Computed values

van der Waals stack of 3 WSe2 monolayers in an AbA–BaB–AbA arrangement, site letters run upward through the stack, cations lowercase and anions uppercase by HSE06 on r²SCAN+rVV10 geometries (remark: not checked against measurements) -> layer-resolved CBM weight (layer 2, numbered bottom to top) 49 %, layer-resolved CBM weight (layer 3, numbered bottom to top) 25 %
stack of MoS2, MoS2 and WS2 (bottom to top) in AbA BaB CbC stacking, anion positions in capital letters, lowest plane first, strained to remove the lattice mismatch by HSE06 on r²SCAN+rVV10 geometries (remark: not checked against measurements) -> layer-resolved CBM weight (layer 2, numbered bottom to top) 100 %, layer-resolved CBM weight (layer 3, numbered bottom to top) 0.00 %